DFT results

Q: What does LDA on r2SCAN+rVV10 geometries give for a polar o-phase (Pca21) Hf0.5Zr0.5O2 (011) film with 8 layers of metal ions and vacuum on both sides (polar axis c, Hf and Zr in alternate planes, with 1 × (F⁻ added on the positive face and H⁺ added on the negative face) per 37 Å² cell) (remark: not checked against measurements)?
A: The surface energy per unit area (mean of both faces, relative to the crystal and free HF at 0 K) is 1.13 J/m², the energy measured from the monoclinic (P21/c) bulk and a reservoir of free HF at 0 K is 374.8 meV per cation and the energy of the parent bulk crystal relative to the bulk monoclinic (P21/c) phase is 43.3 meV per cation.

Q: What does r2SCAN+rVV10 give for a T-phase (P42/nmc) HfO2 (100) film with 8 layers of metal ions and vacuum on both sides (indexed on a 3.6 × 3.6 × 5.2 Å cell, with 1 HF taken up on each face per 37 Å² cell) (remark: not checked against measurements; it may have no barrier to the lower form; only metastable)?
A: The surface energy per unit area (mean of both faces, relative to the crystal and free HF at 0 K) is 0.69 J/m², the energy measured from the monoclinic (P21/c) bulk and a reservoir of free HF at 0 K is 325.6 meV per cation and the energy relative to the most stable structure found for this film is 15 meV per cation.

Task: estimate the one-shot HSE06 on r2SCAN+rVV10 orbitals and geometries result for a polar o-phase (Pca21) ZrO2 (100) film with 6 layers of metal ions and vacuum on both sides (polar axis c, at +1.5% biaxial strain, bare) (remark: not checked against measurements; it may have no barrier to the lower form; only metastable).
Answer: surface energy per unit area (mean of both faces, relative to the equally strained crystal) 1.37 J/m² and energy with respect to strain-free monoclinic bulk (P21/c) 463.2 meV per cation